Computed values

Zr2Sc2MgN5 (Immm), spin-orbit: if heavy by phonons alone in r2SCAN, at 300 K -> phonon-limited electrical resistivity at 300 K 22.33 μΩ-cm, electron mean free path λ at 300 K (r2SCAN, with any SOC correction) 12.3 nm
Ti8LiC7O2 (P-3m1), spin-orbit: if heavy by phonons alone in r2SCAN, at 300 K -> phonon-limited electrical resistivity at 300 K 47.38 μΩ-cm, electron mean free path λ at 300 K (r2SCAN, with any SOC correction) 6.3 nm
GaCo4FeMnSi (P4/mmm) by phonons alone in PBEsol, with the spins held in order, at 300 K -> phonon-limited electrical resistivity at 300 K 10.94 μΩ-cm, phonon-limited electron mean free path at 300 K 16.5 nm
Tc2VNb (Fm-3m), spin-orbit: if heavy by phonons alone in r2SCAN, at 300 K -> phonon-limited electrical resistivity at 300 K 9.81 μΩ-cm, electron mean free path λ at 300 K (r2SCAN, with any SOC correction) 21.4 nm
MAX-phase GaTi2C, spin-orbit: if heavy by phonons alone in r2SCAN, at 300 K -> phonon-limited electrical resistivity at 300 K 14.70 μΩ-cm, electron mean free path λ at 300 K (r2SCAN, with any SOC correction) 11.7 nm
CuNiCa2H6 (Fm-3m), spin-orbit: if heavy by phonons alone in r2SCAN, at 300 K -> phonon-limited electrical resistivity at 300 K 6.42 μΩ-cm, electron mean free path λ at 300 K (r2SCAN, with any SOC correction) 31.1 nm
ZrHf2B2C2 (R3m), spin-orbit: if heavy by the Boltzmann equation for a metal (on r2SCAN's electron-phonon coupling, with PBEsol's spin-orbit correction) -> phonon-limited electrical resistivity at 300 K 14.40 μΩ-cm, ρ_ph(300 K) along the best-conducting direction (r2SCAN, SOC-corrected where applicable) 13.44 μΩ-cm, resistivity anisotropy ρ_max/ρ_min (r2SCAN, with any spin-orbit correction) 1.11, electron mean free path λ at 300 K (r2SCAN, with any SOC correction) 18.0 nm, r2SCAN Drude scattering time τ of electrons at 300 K, including any SOC correction 21.3 fs, ρ(300 K) for 8 nm × 8 nm wire (r2SCAN, SOC-corrected where applicable) 42.7 μΩ-cm
HfNbC2 (R-3m), spin-orbit: if heavy by the Boltzmann equation for a metal (on r2SCAN's electron-phonon coupling, with PBEsol's spin-orbit correction) -> phonon-limited electrical resistivity at 300 K 21.56 μΩ-cm, ρ_ph(300 K) along the best-conducting direction (r2SCAN, SOC-corrected where applicable) 19.77 μΩ-cm, resistivity anisotropy ρ_max/ρ_min (r2SCAN, with any spin-orbit correction) 1.14, electron mean free path λ at 300 K (r2SCAN, with any SOC correction) 5.1 nm, r2SCAN Drude scattering time τ of electrons at 300 K, including any SOC correction 6.7 fs, ρ(300 K) for 8 nm × 8 nm wire (r2SCAN, SOC-corrected where applicable) 34.6 μΩ-cm
Be3Ni2Co (P-3m1), spin-orbit: if heavy by phonons alone in r2SCAN, at 300 K -> phonon-limited electrical resistivity at 300 K 4.45 μΩ-cm, electron mean free path λ at 300 K (r2SCAN, with any SOC correction) 34.8 nm
Sc5C2S3 (R-3m), spin-orbit: if heavy by phonons alone in r2SCAN, at 300 K -> phonon-limited electrical resistivity at 300 K 26.39 μΩ-cm, electron mean free path λ at 300 K (r2SCAN, with any SOC correction) 11.7 nm
CoMn (Pm-3m) by phonons alone in PBEsol, with the spins held in order, at 300 K -> phonon-limited electrical resistivity at 300 K 7.52 μΩ-cm, phonon-limited electron mean free path at 300 K 21.6 nm
GdFeNiCu (R3m) by phonons alone in PBEsol, with the spins held in order, at 300 K -> phonon-limited electrical resistivity at 300 K 73.89 μΩ-cm, phonon-limited electron mean free path at 300 K 6.4 nm
PdNiFe2 (P4/mmm) by phonons alone in PBEsol, with the spins held in order, at 300 K -> phonon-limited electrical resistivity at 300 K 2.75 μΩ-cm, phonon-limited electron mean free path at 300 K 55.4 nm
Co3Mn3Ge2P (P-62m) by phonons alone in PBEsol, with the spins held in order, at 300 K -> phonon-limited electrical resistivity at 300 K 46.69 μΩ-cm, phonon-limited electron mean free path at 300 K 10.0 nm
MgSc6B8N3 (P-3m1), spin-orbit: if heavy by phonons alone in r2SCAN, at 300 K -> phonon-limited electrical resistivity at 300 K 17.45 μΩ-cm, electron mean free path λ at 300 K (r2SCAN, with any SOC correction) 14.3 nm
CuNi6Mn (Fm-3m) by phonons alone in PBEsol, with the spins held in order, at 300 K -> phonon-limited electrical resistivity at 300 K 7.62 μΩ-cm, phonon-limited electron mean free path at 300 K 19.4 nm
CoGaAs (F-43m), spin-orbit: if heavy by phonons alone in r2SCAN, at 300 K -> phonon-limited electrical resistivity at 300 K 26.88 μΩ-cm, electron mean free path λ at 300 K (r2SCAN, with any SOC correction) 4.1 nm
Sc2AsSe (I41/amd), spin-orbit: if heavy by phonons alone in r2SCAN, at 300 K -> phonon-limited electrical resistivity at 300 K 20.28 μΩ-cm, electron mean free path λ at 300 K (r2SCAN, with any SOC correction) 8.2 nm
Nb2BAs (P63/mmc), spin-orbit: if heavy by phonons alone in r2SCAN, at 300 K -> phonon-limited electrical resistivity at 300 K 31.58 μΩ-cm, electron mean free path λ at 300 K (r2SCAN, with any SOC correction) 8.5 nm
Co3Cu2Al9 (P63/mmc), spin-orbit: if heavy by phonons alone in r2SCAN, at 300 K -> phonon-limited electrical resistivity at 300 K 23.86 μΩ-cm, electron mean free path λ at 300 K (r2SCAN, with any SOC correction) 16.6 nm
AlB2-type hafnium diboride, spin-orbit: if heavy by the Boltzmann equation for a metal (on r2SCAN's electron-phonon coupling, with PBEsol's spin-orbit correction) -> phonon-limited electrical resistivity at 300 K 5.58 μΩ-cm, ρ_ph(300 K) along the best-conducting direction (r2SCAN, SOC-corrected where applicable) 5.28 μΩ-cm, resistivity anisotropy ρ_max/ρ_min (r2SCAN, with any spin-orbit correction) 1.19, electron mean free path λ at 300 K (r2SCAN, with any SOC correction) 43.8 nm, r2SCAN Drude scattering time τ of electrons at 300 K, including any SOC correction 41.0 fs, ρ(300 K) for 8 nm × 8 nm wire (r2SCAN, SOC-corrected where applicable) 28.9 μΩ-cm; vs experiment: resistivity 11 μΩ cm
MgSc3B4N2 (R-3m), spin-orbit: if heavy by phonons alone in r2SCAN, at 300 K -> phonon-limited electrical resistivity at 300 K 22.52 μΩ-cm, electron mean free path λ at 300 K (r2SCAN, with any SOC correction) 12.5 nm
Ni2YSi2 (I4/mmm), spin-orbit: if heavy by phonons alone in r2SCAN, at 300 K -> phonon-limited electrical resistivity at 300 K 16.65 μΩ-cm, electron mean free path λ at 300 K (r2SCAN, with any SOC correction) 7.3 nm
Ru2B (P63/mmc), spin-orbit: if heavy by phonons alone in r2SCAN, at 300 K -> phonon-limited electrical resistivity at 300 K 8.84 μΩ-cm, electron mean free path λ at 300 K (r2SCAN, with any SOC correction) 12.8 nm
BeZrSi (P63/mmc), spin-orbit: if heavy by phonons alone in r2SCAN, at 300 K -> phonon-limited electrical resistivity at 300 K 14.67 μΩ-cm, electron mean free path λ at 300 K (r2SCAN, with any SOC correction) 30.8 nm
Co7Hf2 (Fmmm) by phonons alone in PBEsol, with the spins held in order, at 300 K -> phonon-limited electrical resistivity at 300 K 37.44 μΩ-cm, phonon-limited electron mean free path at 300 K 6.6 nm
Ti2AlO (P63/mmc), spin-orbit: if heavy by phonons alone in r2SCAN, at 300 K -> phonon-limited electrical resistivity at 300 K 54.86 μΩ-cm, electron mean free path λ at 300 K (r2SCAN, with any SOC correction) 3.6 nm
CoBe4Al (P-6m2), spin-orbit: if heavy by phonons alone in r2SCAN, at 300 K -> phonon-limited electrical resistivity at 300 K 17.57 μΩ-cm, electron mean free path λ at 300 K (r2SCAN, with any SOC correction) 42.4 nm
AlZn2Cu6 (Immm), spin-orbit: if heavy by phonons alone in r2SCAN, at 300 K -> phonon-limited electrical resistivity at 300 K 3.84 μΩ-cm, electron mean free path λ at 300 K (r2SCAN, with any SOC correction) 20.5 nm
Sn2AlFe3 (P6/mmm) by phonons alone in PBEsol, with the spins held in order, at 300 K -> phonon-limited electrical resistivity at 300 K 24.02 μΩ-cm, phonon-limited electron mean free path at 300 K 10.4 nm
Co3Mn3Ge2As (P-62m) by phonons alone in PBEsol, with the spins held in order, at 300 K -> phonon-limited electrical resistivity at 300 K 32.39 μΩ-cm, phonon-limited electron mean free path at 300 K 11.3 nm
Be4BC (P4/mmm), spin-orbit: if heavy by phonons alone in r2SCAN, at 300 K -> phonon-limited electrical resistivity at 300 K 8.50 μΩ-cm, electron mean free path λ at 300 K (r2SCAN, with any SOC correction) 15.5 nm